DFT results

amorphous SiO<sub>2</sub> with 4.1×10¹⁴ OH/cm², triethylaluminium adsorbed on a full inhibitor layer of (dimethylamino)trimethylsilane (bound by SiMe3(NMe2) + H* → SiC3H9* + C2H7N; 2.8 per nm²), A = 1.45 nm², P = 10 Pa by transition-state theory on rev-vdW-DF2//r2SCAN+rVV10 (remark: not checked against measurements; one patch of a glass that a learned potential made; the slab has a lower form; with estimated vibrations) -> base-10 logarithm of the equilibrium fractional coverage of the intact adsorbate at 250 °C, without reactions -8.6
(0001) surface of β-Si<sub>3</sub>N<sub>4</sub> with 6.0 OH and 6.0 NH groups per square nanometre, (1,3-cyclohexadiene)(p-cymene)ruthenium adsorbed, A = 1.50 nm², P = 10 Pa by transition-state theory on rev-vdW-DF2//r2SCAN+rVV10 (remark: not checked against measurements; the slab has a lower form) -> base-10 logarithm of the equilibrium fractional coverage of the intact adsorbate at 250 °C, without reactions -8.8
bare W(110) surface, tris(dimethylamino)silane adsorbed on a full inhibitor layer of (dimethylamino)trimethylsilane (bound by SiMe3(NMe2) → SiC5H14N* + ½ H2; 2.0 per nm²), less one molecule per cell,, A = 1.48 nm², P = 10 Pa by transition-state theory on r2SCAN+rVV10 (remark: not checked against measurements; with estimated vibrations) -> base-10 logarithm of the equilibrium fractional coverage of the intact adsorbate at 250 °C, without reactions -3.9
bare Ru(0001) surface, tetrakis(ethylmethylamido)hafnium adsorbed on a full inhibitor layer of acetylacetone (enol) (bound by Hacac → C5H7O2* + ½ H2; 2.5 per nm²), less one molecule per cell,, A = 1.57 nm², P = 10 Pa by transition-state theory on r2SCAN+rVV10 (remark: not checked against measurements; with estimated vibrations) -> base-10 logarithm of the equilibrium fractional coverage of the intact adsorbate at 250 °C, without reactions -4.1